RbKMoS4 (space group P21/m) was studied in r2SCAN+rVV10, where its density of states effective mass for electrons equals 3.9 m0, its conduction-band effective DOS at 300 K equals 2e+20 per cm³, its spacing of the two lowest CBs equals 0.06 eV, its hole effective mass equals 1.3 m0, its effective hole mass for density of states calculations equals 2.7 m0 and its valence-band effective DOS at 300 K equals 1.1e+20 per cm³.
dehydrated natrolite (Na₂Al₂Si₃O₁₀) (space group C2, monoclinic) was studied in r²SCAN, where its density of states effective mass for electrons equals 0.48 m0, its conduction-band effective DOS at 300 K equals 8.2e+18 per cm³, its spacing of the two lowest CBs equals 2.23 eV, its hole effective mass equals 34 m0, its effective hole mass for density of states calculations equals 17 m0 and its valence-band effective DOS at 300 K equals 1.8e+21 per cm³.
Within r²SCAN, Mg₂SnGeP₄ (space group I4̄, tetragonal) is found to have a density of states effective mass for electrons of 1.5 m0, a conduction-band effective DOS at 300 K of 4.8e+19 per cm³, a spacing of the two lowest CBs of 0.06 eV, a hole effective mass of 0.62 m0, an effective hole mass for density of states calculations of 0.73 m0 and a valence-band effective DOS at 300 K of 1.6e+19 per cm³.
Within r²SCAN, Cs₄Zn₃F₁₀ (space group Cmce, orthorhombic) is found to have a density of states effective mass for electrons of 0.48 m0, a conduction-band effective DOS at 300 K of 8.3e+18 per cm³, a spacing of the two lowest CBs of 0.75 eV, a hole effective mass of 38 m0, an effective hole mass for density of states calculations of 21 m0 and a valence-band effective DOS at 300 K of 2.5e+21 per cm³.
Within r²SCAN, CsRbCuF₆ (space group C2, monoclinic) is found to have a density of states effective mass for electrons of 11 m0, a conduction-band effective DOS at 300 K of 9e+20 per cm³, an energy of the opposite-spin conduction band minimum above the CBM of 0.56 eV, a hole effective mass of 14 m0, an effective hole mass for density of states calculations of 14 m0 and a valence-band effective DOS at 300 K of 1.3e+21 per cm³.
Within r2SCAN+rVV10, Cs₂PdBrCl₅ (space group I4mm, tetragonal) is found to have a density of states effective mass for electrons of 1.0 m0, a conduction-band effective DOS at 300 K of 2.5e+19 per cm³, a spacing of the two lowest CBs of 0.62 eV, a hole effective mass of 2.0 m0, an effective hole mass for density of states calculations of 4.3 m0 and a valence-band effective DOS at 300 K of 2.2e+20 per cm³.
K₂ThTe₃O₁₂ (space group Pnma, orthorhombic) was studied in r²SCAN, where its density of states effective mass for electrons equals 0.54 m0, its conduction-band effective DOS at 300 K equals 1e+19 per cm³, its spacing of the two lowest CBs equals 0.56 eV, its hole effective mass equals 7.3 m0, its effective hole mass for density of states calculations equals 6.0 m0 and its valence-band effective DOS at 300 K equals 3.7e+20 per cm³.
Within r2SCAN+rVV10, C₁₂H₁₂Cl₃FN₄O₃S (space group P1, triclinic) is found to have a density of states effective mass for electrons of 6.2 m0, a conduction-band effective DOS at 300 K of 3.9e+20 per cm³, a spacing of the two lowest CBs of 0.03 eV, a hole effective mass of 14 m0, an effective hole mass for density of states calculations of 8.0 m0 and a valence-band effective DOS at 300 K of 5.7e+20 per cm³.